Calculated properties

| formula | symmetry | case | method | result |
|---|---|---|---|---|
| Na$_{2}$AgAuF$_{4}$ | Pm | - | SOGGA | density of states within about 0.4 eV of the Fermi level 0.244 states/eV per atom |
| MgMnPt$_{2}$ | Pmmm | +2.25% strain applied along the [110] axis | DFT (PBEsol) | density of states within about 0.4 eV of the Fermi level 0.378 states/eV per atom; highest zone-centre vibration of the computed cell 309.9 cm⁻¹; largest spin moment on one atom 3.883 μB; uniaxial stress, positive in tension 2.698 GPa |
| ZrTi$_{3}$Zn$_{2}$N$_{2}$ | Pm | - | optPBE-vdW | density of states within about 0.4 eV of the Fermi level 0.589 states/eV per atom; energy of mixing from Ti2ZnN and Zr2ZnN in the R-3m structure 20.50 meV/atom |
| YCu$_{2}$Ag$_{2}$Zn$_{2}$ | Imm2 | - | DFT-LDA | density of states within about 0.4 eV of the Fermi level 0.408 states/eV per atom; energy of mixing from YCu4Zn2 and YAg4Zn2 in the I4/mmm structure 24.48 meV/atom |